First-principles data

Ba4Ta2O9 (P63/m) by GGA-PBE (remark: doubtful: it includes the strain energy of another functional's geometry) -> E_form -2.9 eV atom⁻¹